Calculated properties

Task: estimate the transition-state theory on rev-vdW-DF2//r²SCAN+rVV10 result for the reaction Ru(cymene)(chd) → Ru(cymene)* + chd (with further changes of bonds; Ru(cymene)(chd) = (1,3-cyclohexadiene)(p-cymene)ruthenium) on amorphous SiO2 surface with an OH density of 4.1 nm⁻² (1.45 nm² cell, gas at 10 Pa) (remark: this method missed its lab check on sticking probabilities; a lower path may exist; one patch of a glass that a learned potential made; other bonds change too; the adsorbed product is no minimum; the products lie above the transition state; the saddle may be that of another motion; the slab has a lower form; with estimated vibrations).
Answer: log10(r_net / s⁻¹) per site at 150 °C, competing reactions neglected -11.5, log10(r_net / s⁻¹) per site at 250 °C, competing reactions neglected -9.5, log10(r_net / s⁻¹) per site at 350 °C, competing reactions neglected -8.3 and log10(r_net / s⁻¹) per site at 450 °C, competing reactions neglected -7.5